crystal	symmetry	case	method	remark	ionization potential (IP) [eV]	experimental value
rutile germanium oxide	P42/mnm	(100)-oriented surface, 20.1 Å thick film	SCAN	-	8.72	-
YNbO4	P2/c	(001) surface, 10.5 Å film	DFT (PBEsol)	-	7.22	-
MnBiSbTe4	R3m	two-dimensional (2D) nanosheet, thickness of 2 layers	DFT (LDA)	doubtful	4.58	-
BiSc3Se2Te3S	-	neutral Se vacancy defect (next to 2 Bi and 4 Sc) in a sheet, periodic cell with 20 atoms	DFT (LDA)	doubtful	5.20	-
hafnium titanate	-	(100) slab, film thickness ~8 Å	DFT (PBEsol)	-	6.89	-
InGaAlAs3	Imm2	(010)-oriented surface, 6.2 Å thick film	DFT (PBE)	-	5.01	-
HfC	P63/mmc	(0001) surface, 7.0 Å film	WC	-	4.07	-
HfSnS4	C2/m	sheet, 1 layer	rSCAN	-	6.94	-
Sb2Se3	-	sheet	WC	-	5.35	-
MgCdSTe	R3m	(11-20)-oriented surface, 4.3 Å thick film	DFT (LDA)	-	6.09	-
ferroelectric orthorhombic hafnium dioxide	-	(010)-oriented surface, 5.1 Å thick film	HSE06@PBE	-	8.39	-
hexagonal cadmium(II) telluride	-	(10-10)-oriented surface, 15.9 Å thick film	DFT (PBEsol)	-	5.27	CdTe (F-43m): ionisation energy 5.78 eV
orthorhombic tridymite (SiO2)	C2221	(110) surface, 4.4 Å film	hybrid DFT (HSE06)	-	9.67	SiO2 (amorphous): ionisation energy 9.4 eV
NaLiSe	F-43m	(110)-oriented surface, 13.8 Å thick film	HSE06@PBE	doubtful: the cells may differ in a second way, such as a distortion that only some of them made, so their differences needn't come from the stated change	5.07	-
disilicon dinitride oxide	Cmc21	(010)-oriented surface, 11.0 Å thick film	DFT (PBE)	-	6.57	-
titanium orthosilicate	Cmmm	(100)-oriented surface, 6.3 Å thick film	WC	-	7.80	-
indium sesquioxide	C2/m	(100)-oriented surface, 17.4 Å thick film	HSE06@PBE	-	7.44	In2O3 (Ia-3): ionisation energy 8.15 eV
CdO	P42/mnm	(001) surface, 5.4 Å film	DFT (PBEsol)	-	5.55	-
SnSSe	C2/m	two-dimensional (2D) nanosheet, thickness of 2 layers	RPBE+D3	-	6.07	-
Li3SbO4	I4/mmm	(100) surface, 10.4 Å film	PBE+D3(BJ)	-	5.76	-
indium(III) arsenide	-	(110) slab, about 9 Å thick, with antimony in place of the outermost arsenic	HSE06@PBE	doubtful: the k-mesh, or the interpolation on it, may be too coarse	4.78	-
GaAlAsSb	P3m1	(11-20) surface, 4.2 Å film	DFT (PBEsol)	-	5.45	-
silver(I) chloride	-	(001) slab, about 11 Å thick, with sodium in place of the outermost silver	DFT (r2SCAN)	-	5.04	-
Ga2O3	-	(100) film, about 12 Å thick	PBEsol+D3(BJ)	-	7.08	-